{"formula": "H-adsorbed diamond(100) (θ = 19.8 H/nm², clean starting surface: 2×1, symmetric dimers)", "case": "1.01 nm² cell", "xc": "r2SCAN+rVV10", "remark": "a rebuilt layer, which a real surface needn't reach; r2SCAN+rVV10's magnetism here may be an artefact", "back bonds broken per computational cell": 2}
{"formula": "amorphous HfO2 with 6.7 OH/nm² after adsorption of 3.3 HF/nm²", "case": "1.20 nm² cell", "xc": "r2SCAN+rVV10", "remark": "a rebuilt layer, which a real surface needn't reach; one patch of a glass that a learned potential made", "back bonds broken per computational cell": 6}